First-principles data

Task: estimate the r²SCAN+rVV10 result for a (001)-oriented double perovskite Ca₃TeO₆ surface (remark: from the mean of two faces 1.0 eV apart; about 1.6 eV less on a face of like energy).
Answer: electron affinity Eea calculated with a semilocal XC functional 1.18 eV and ionisation potential from a semi-local functional 5.82 eV

Task: estimate the LDA result for cubic TiW₃ (Fm-3m) (compare: mixture).
Answer: computed Eg (LDA) 0.00 eV

Task: estimate the r²SCAN result for cubic Nb₆RuZn (Pm-3).
Answer: shear elastic modulus 83 GPa and Young modulus 218 GPa

Q: What does HSE give for scheelite-type BaMoO₄?
A: The computed minimum direct band gap is 5.73 eV, the D_calc is 4.88 g/cm³ and the decomposition energy ΔEd (compound minus competing phases) is -145 meV atom⁻¹.
In experiments on it, the optical gap is 4.47 eV (scheelite, powder, ball-milled 30 min at 850 rpm, crystallite size 27 nm, UV-Vis absorption) and the density is 4.975 g/cm³ (298 K).